Calculated properties

PET-OMat-S (machine-learned potential) run on Ni3CuO (Pm-3m) finished: frequency of the lowest Γ-point optical mode (negative values denote imaginary frequencies) = 96.09 cm^-1
PET-OMat-S (machine-learned potential) run on hexagonal AuGa5La3 (P-62m) finished: frequency of the lowest Γ-point optical mode (negative values denote imaginary frequencies) = 57.04 cm^-1
SevenNet-0 (machine-learned potential) run on hexagonal C2GaNb3 (P63/mmc) finished: frequency of the lowest Γ-point optical mode (negative values denote imaginary frequencies) = 40.85 cm^-1
PBEsol run on hexagonal GeMn5 (P-62m) finished: frequency of the lowest Γ-point optical mode (negative values denote imaginary frequencies) = 146.2 cm^-1
MACE-MPA-0 (machine-learned potential) run on Fe2Pt3Mn2 (C2/m) (remark: not the ground state) finished: frequency of the lowest Γ-point optical mode (negative values denote imaginary frequencies) = 55.77 cm^-1
rVV10 run on trigonal SSe3TaW (P-3m1) finished: frequency of the lowest Γ-point optical mode (negative values denote imaginary frequencies) = 12.60 cm^-1
PET-OMat-S (machine-learned potential) run on tetragonal Ca2Ni3P4Pt (P-4m2) finished: frequency of the lowest Γ-point optical mode (negative values denote imaginary frequencies) = 78.35 cm^-1
PBEsol run on K2Ga2As3 (P21/c), +2.25% uniaxial strain along [100] finished: frequency of the lowest Γ-point optical mode (negative values denote imaginary frequencies) = 27.42 cm^-1
PET-OMAD-S (machine-learned potential) run on cubic Ir7Pb (Fm-3m) finished: frequency of the lowest Γ-point optical mode (negative values denote imaginary frequencies) = 79.75 cm^-1
GFN1-xTB (tight binding) run on InB4N5 (I-4) finished: frequency of the lowest Γ-point optical mode (negative values denote imaginary frequencies) = 231.0 cm^-1
PET-OMat-S (machine-learned potential) run on tetragonal AuCoCu2In8 (I4/mmm) finished: frequency of the lowest Γ-point optical mode (negative values denote imaginary frequencies) = 56.78 cm^-1
r2SCAN run on trigonal lithium hexafluoroplumbate(IV) (P321) finished: frequency of the lowest Γ-point optical mode (negative values denote imaginary frequencies) = 45.70 cm^-1, relative permittivity εr (electronic contribution, averaged over directions) = 2.364, directionally averaged long-wavelength refractive index = 1.538, birefringence Δn (ne − no) = -0.040
MACE-MPA-0 (machine-learned potential) run on tetragonal Ag3Au5Nb4 (I4mm) finished: frequency of the lowest Γ-point optical mode (negative values denote imaginary frequencies) = 40.33 cm^-1
PBEsol run on rhombohedral PbSSrTe (R3m) finished: frequency of the lowest Γ-point optical mode (negative values denote imaginary frequencies) = 58.26 cm^-1, relative permittivity εr (electronic contribution, averaged over directions) = 9.133, directionally averaged long-wavelength refractive index = 3.022
PET-OMat-S (machine-learned potential) run on YPdAs2 (P4/nmm) finished: frequency of the lowest Γ-point optical mode (negative values denote imaginary frequencies) = 64.67 cm^-1
r2SCAN run on tetragonal Hg3SeTe2 (I-4m2) finished: frequency of the lowest Γ-point optical mode (negative values denote imaginary frequencies) = 15.52 cm^-1